[hybrid DFT (HSE06)] oxygen vacancy near the a-SiO2/a-InGaZnO4 interface (model 2), 0.5 Å into the amorphous SiO2 from interface 2, at a site bonded to 1 Si + 2 Zn (remark: one site in one model): net magnetic moment (spin only) in charge state 0 = 0.00 μB, shortest distance between neighbouring atoms across the vacancy, Si-Zn, charge state 0 = 2.41 angstrom
[hybrid DFT (HSE06)] V_O + 2 H near the a-Al2O3/a-InGaZnO4 interface, 0.6 Å into the amorphous Al2O3 from interface 1 (remark: one site in one model): net magnetic moment (spin only) in charge state +2 = 0.00 μB
[hybrid DFT (HSE06)] dangling bond of Si3≡C• type near the SiO2 interface with both polar faces of 4H-SiC (model 3), 1.0 Å into the 4H-SiC from interface 2, the C face, (000-1), of 4H-SiC against SiO2 (remark: one site in one model): net magnetic moment (spin only) in charge state -1 = 0.00 μB, shortest bond distance from the C atom, to a neighbouring Si, charge state -1 = 1.782 angstrom, Q(C) from IAO analysis, charge state -1 = -1.20 e
[hybrid DFT (HSE06)] Si vacancy with added H near the interface of SiO2 on Si(001) (model 3), 3.4 Å into the Si from interface 1 (remark: one site in one model): net magnetic moment (spin only) in charge state 0 = 1 μB, shortest bond distance from the H atom, to a neighbouring Si, charge state 0 = 1.492 angstrom, Q(H) from IAO analysis, charge state 0 = -0.09 e, peak single-atom spin from Hirshfeld population analysis, on Si, in the 0 charge state = 0.47 μB